Calculated properties

At the HSE06 level, Au4MnCu (space group P2/m) (remark: doubtful: the cell and its end members may not have kept one structure) shows a formation energy referenced to the I4/mmm phases of Au2Cu and Au2Mn of 18.46 meV/atom.